Calculated properties

compound  space group  method  colour CIELAB (L*)  colour CIELAB (a*)  colour CIELAB (b*)  colour CIELAB (C*)
Mg2TiIr3  Cmmm  r2SCAN meta-GGA  76  3  0.00  3
YHfGe  I4/mmm  r2SCAN meta-GGA  73  -1  5  5
CaYNi2Al4  Amm2  r2SCAN meta-GGA  76  0.00  -2  2
Pt9InSb2  P4/mmm  r2SCAN meta-GGA  83  -2  2  3
YMgPd4Ga2  P4/mmm  r2SCAN meta-GGA  74  -2  8  8
Ta2GaSb3  P-4m2  r2SCAN meta-GGA  74  0.00  -2  2
MgFeRh  P4/nmm  r2SCAN meta-GGA  79  2  0.00  2
FePd4Cu3  P4/mmm  r2SCAN meta-GGA  86  0.00  6  6
Li3Pd4Ge  I4/mmm  r2SCAN meta-GGA  82  -1  4  4
Nb3Mo  P4/mmm  r2SCAN meta-GGA  81  0.00  -2  2
Ti2VB4  Immm  r2SCAN meta-GGA  76  1  5  5
La3Cu2Ge3  Cmcm  r2SCAN meta-GGA  74  2  3  4
Ca2Pt6SiB  R-3m  r2SCAN meta-GGA  79  -1  2  2
Nb2V5Mo4  P-1  r2SCAN meta-GGA  82  0.00  3  3
PtSnP  P21/c  r2SCAN meta-GGA  76  0.00  -2  2
Pd9GaSn2  P4/mmm  r2SCAN meta-GGA  85  0.00  3  3
HfZr2NiAu2Al3  Amm2  r2SCAN meta-GGA  78  1  2  3
Nb2Te  P4/nmm  r2SCAN+rVV10  77  4  5  6
ScHf2Zr  R3m  r2SCAN meta-GGA  79  -1  4  4
Rb4InGe3Br12  Im-3m  r2SCAN+rVV10  62  -9  1  9
CaHf3N4  P63/mmc  r2SCAN meta-GGA  86  -2  69  69
Mg2PtAu4  I4/mmm  r2SCAN meta-GGA  83  0.00  8  8
La2YAg2  P21/m  r2SCAN meta-GGA  83  0.00  6  6
Au4GaBi2Sb  P2/m  r2SCAN meta-GGA  91  2  -1  2
Ti3Co2Ga  P4/mmm  r2SCAN meta-GGA  76  -1  -1  2
BaPtGe2  Cmcm  r2SCAN meta-GGA  72  2  1  2
Ti4Nb4Rh  I4/mmm  r2SCAN meta-GGA  82  2  4  4
LaYAuSi3  Fmmm  r2SCAN meta-GGA  75  3  4  5
Co4SnSb12  Im-3  r2SCAN meta-GGA  82  -1  -2  2
Ca3Ni4Si2  C2/m  r2SCAN meta-GGA  77  3  2  4
Y2MgGa  P4/mmm  r2SCAN meta-GGA  79  5  1  5
Y6Ge2As3Te  C2/m  r2SCAN+rVV10  63  2  -2  3